Calculated properties

r2SCAN+D4 gives LuSbI6 in C2 a cell volume per atom of 42.5 Å^3/atom.
PET-OMat-S (machine-learned potential) predicts that Sc2Al2Na4Te3Se5 in Cm has a cell volume per atom of 25.1 Å^3/atom.